Simulation summary

formula & symmetry & system & method & remark & result \\
\hline
C20H14MnS10 & P-1 & - & PBEsol+DMFT & - & largest lasting moment of a d shell in the paramagnet 4.056 μB; largest instantaneous moment of a d shell 4.159 μB \\
Ru2NiAl2 & I4mm & uniaxially strained by -2.4% along [001] & PBEsol+DMFT & - & largest lasting moment of a d shell in the paramagnet 0.264 μB; largest instantaneous moment of a d shell 1.490 μB; mass enhancement of the quasiparticles 1.339 \\
Ti2Au3 & Cmcm & - & PBEsol+DMFT & - & largest lasting moment of a d shell in the paramagnet 0.574 μB; largest instantaneous moment of a d shell 1.727 μB; mass enhancement of the quasiparticles 1.609 \\
cubic Laves phase TiCr2 & - & uniaxially strained by +1.2% along [111] & PBEsol+DMFT & - & largest lasting moment of a d shell in the paramagnet 0.130 μB; largest instantaneous moment of a d shell 2.005 μB; mass enhancement of the quasiparticles 1.226 \\
CoNi3 & P-6m2 & biaxial ε∥ = +1.5%, (0001) plane & PBEsol+DMFT & - & largest lasting moment of a d shell in the paramagnet 1.075 μB; largest instantaneous moment of a d shell 1.708 μB; mass enhancement of the quasiparticles 2.450 \\
Mn3Co4Si & P4/mmm & - & PBEsol+DMFT & - & largest lasting moment of a d shell in the paramagnet 3.473 μB; largest instantaneous moment of a d shell 3.648 μB \\
Tl2MnF5 & P4/mmm & - & PBEsol+DMFT & - & largest lasting moment of a d shell in the paramagnet 3.912 μB; largest instantaneous moment of a d shell 3.963 μB \\
Cr2InC & P63/mmc & - & PBEsol+DMFT & - & largest lasting moment of a d shell in the paramagnet 0.529 μB; largest instantaneous moment of a d shell 2.017 μB; mass enhancement of the quasiparticles 1.479 \\
paramontroseite VO2 & - & biaxial ε∥ = -1.6%, (010) plane & PBEsol+DMFT & - & largest lasting moment of a d shell in the paramagnet 0.699 μB; largest instantaneous moment of a d shell 1.586 μB; mass enhancement of the quasiparticles 2.113 \\
Sr2Ni2As2N & C2/m & uniaxially strained by +2% along [001] & PBEsol+DMFT & - & largest lasting moment of a d shell in the paramagnet 0.113 μB; largest instantaneous moment of a d shell 1.083 μB; mass enhancement of the quasiparticles 1.247 \\
SrBiFeNbO6 & R3 & -2.25% biaxial strain in the (0001) plane, other dimensions held & PBEsol+DMFT & - & largest lasting moment of a d shell in the paramagnet 3.801 μB; largest instantaneous moment of a d shell 3.832 μB \\
CoPt4Ni3 & I4/mmm & - & PBEsol+DMFT & - & largest lasting moment of a d shell in the paramagnet 1.394 μB; largest instantaneous moment of a d shell 1.842 μB; mass enhancement of the quasiparticles 2.042 \\
ordered MnRu2Si0.5Ge0.5 & P4/mmm & - & PBEsol+DMFT & - & largest lasting moment of a d shell in the paramagnet 3.286 μB; largest instantaneous moment of a d shell 3.506 μB \\
Co2AgCuAl6 & P3m1 & pressurized to 12 GPa & PBEsol+DMFT & - & largest lasting moment of a d shell in the paramagnet 0.103 μB; largest instantaneous moment of a d shell 1.289 μB; mass enhancement of the quasiparticles 1.182 \\
La4Ni3O8 & I4/mmm & - & PBEsol+DMFT & - & largest lasting moment of a d shell in the paramagnet 0.485 μB; largest instantaneous moment of a d shell 1.055 μB; mass enhancement of the quasiparticles 3.321 \\
MnSn6 & Cmcm & at 2 GPa & PBEsol+DMFT & - & largest lasting moment of a d shell in the paramagnet 3.392 μB; largest instantaneous moment of a d shell 3.569 μB \\
Mn3Pt2Fe3 & R-3m & - & PBEsol+DMFT & not the ground state & largest lasting moment of a d shell in the paramagnet 3.668 μB; largest instantaneous moment of a d shell 3.807 μB \\
HfMnAuRh & F-43m & constrained to the HfMnIrRh lattice & PBEsol+DMFT & - & largest lasting moment of a d shell in the paramagnet 3.744 μB; largest instantaneous moment of a d shell 3.857 μB \\
TiCo4Ga3 & I4/mmm & pressurized to 9 GPa & PBEsol+DMFT & - & largest lasting moment of a d shell in the paramagnet 0.251 μB; largest instantaneous moment of a d shell 1.575 μB; mass enhancement of the quasiparticles 1.523 \\
Pb2MoO4 & I4/mmm & - & PBEsol+DMFT & - & largest lasting moment of a d shell in the paramagnet 0.756 μB; largest instantaneous moment of a d shell 1.817 μB; mass enhancement of the quasiparticles 1.863 \\
MgCrFe2B4 & Pmmm & - & PBEsol+DMFT & - & largest lasting moment of a d shell in the paramagnet 0.684 μB; largest instantaneous moment of a d shell 1.838 μB; mass enhancement of the quasiparticles 1.936 \\
VNi7 & Fm-3m & biaxial ε∥ = +1%, (001) plane & PBEsol+DMFT & - & largest lasting moment of a d shell in the paramagnet 0.340 μB; largest instantaneous moment of a d shell 1.931 μB; mass enhancement of the quasiparticles 1.833 \\
Cr3WTi2C6 & C2/m & -1.5% uniaxial strain along [010] & PBEsol+DMFT & - & largest lasting moment of a d shell in the paramagnet 0.958 μB; largest instantaneous moment of a d shell 2.112 μB; mass enhancement of the quasiparticles 1.942 \\
MoIr2Co & Ama2 & +3% uniaxial deformation along [100], cell otherwise fixed & PBEsol+DMFT & - & largest lasting moment of a d shell in the paramagnet 0.433 μB; largest instantaneous moment of a d shell 1.775 μB; mass enhancement of the quasiparticles 1.436 \\
NaPrRuH6 & P4/nmm & - & PBEsol+DMFT & - & largest lasting moment of a d shell in the paramagnet 0.042 μB; largest instantaneous moment of a d shell 1.303 μB \\
ordered FeCu2Al2.5In1.5 & C2 & - & PBEsol+DMFT & - & largest lasting moment of a d shell in the paramagnet 0.795 μB; largest instantaneous moment of a d shell 1.780 μB; mass enhancement of the quasiparticles 1.704 \\
GdMnRuSn2 & I-4m2 & - & PBEsol+DMFT & - & largest lasting moment of a d shell in the paramagnet 3.261 μB; largest instantaneous moment of a d shell 3.468 μB \\
Sr2ScCuO6 & Fm-3m & constrained to the Sr2ScAuO6 lattice & PBEsol+DMFT & - & largest lasting moment of a d shell in the paramagnet 0.009 μB; largest instantaneous moment of a d shell 0.948 μB \\
Sr2CuO3 & Immm & biaxial ε∥ = +3%, (100) plane & PBEsol+DMFT & - & largest lasting moment of a d shell in the paramagnet 0.129 μB; largest instantaneous moment of a d shell 0.744 μB; mass enhancement of the quasiparticles 1.518 \\
ZnNi5 & Cmmm & -1.5% uniaxial strain along [100] & PBEsol+DMFT & - & largest lasting moment of a d shell in the paramagnet 0.250 μB; largest instantaneous moment of a d shell 1.012 μB; mass enhancement of the quasiparticles 2.033 \\
Pt6Mn5Fe & C2/m & - & PBEsol+DMFT & - & largest lasting moment of a d shell in the paramagnet 3.707 μB; largest instantaneous moment of a d shell 3.845 μB \\
VB & Pnma & - & PBEsol+DMFT & - & largest lasting moment of a d shell in the paramagnet 0.046 μB; largest instantaneous moment of a d shell 1.761 μB; mass enhancement of the quasiparticles 1.174 \\